First-principles data

At the LDA level, Ti2Ni (I4/mmm) shows an average DOS within approximately ±0.4 eV of the Fermi level of 0.902 states/eV per atom.

According to PBEsol, TaMoN (P4/nmm) has an average DOS within approximately ±0.4 eV of the Fermi level of 0.281 states/eV per atom.

According to r2SCAN-L, TaTi (Pmma) (superlattice period 2 + 2) has an average DOS within approximately ±0.4 eV of the Fermi level of 1.257 states/eV per atom.

At the HSEsol level, CaCoAuSi2 (I-4m2) shows an average DOS within approximately ±0.4 eV of the Fermi level of 0.299 states/eV per atom, a spin polarisation near the Fermi level of -12.66 % and a maximum local spin moment of 1.891 Bohr magnetons.

At the v2-sregTM level, Sc2InS (P63/mmc) shows an average DOS within approximately ±0.4 eV of the Fermi level of 0.531 states/eV per atom.

At the BLYP level, Hf4In (Immm) shows an average DOS within approximately ±0.4 eV of the Fermi level of 1.070 states/eV per atom.

According to HSE06, Ni2Sn3 (P-3m1) has an average DOS within approximately ±0.4 eV of the Fermi level of 0.411 states/eV per atom.

According to r2SCAN, Sc2NiPd (P4/mmm) (superlattice period 3 + 3) has an average DOS within approximately ±0.4 eV of the Fermi level of 0.644 states/eV per atom.

At the r2SCAN level, Pt2Mg3Ag3 (R-3m) (superlattice period 1 + 1) shows an average DOS within approximately ±0.4 eV of the Fermi level of 0.343 states/eV per atom.

At the LDA level, CoCuAuNi2 (P4mm) (1 + 1 superlattice) shows an average DOS within approximately ±0.4 eV of the Fermi level of 1.154 states/eV per atom, a spin polarisation near the Fermi level of -47.05 % and a maximum local spin moment of 1.645 Bohr magnetons.

According to LAK, ZrHfSi2 (Pmn21) has an average DOS within approximately ±0.4 eV of the Fermi level of 0.261 states/eV per atom.

At the optB88-vdW level, LuScSe2 (P-6m2) (superlattice period 2 + 2) shows an average DOS within approximately ±0.4 eV of the Fermi level of 0.467 states/eV per atom.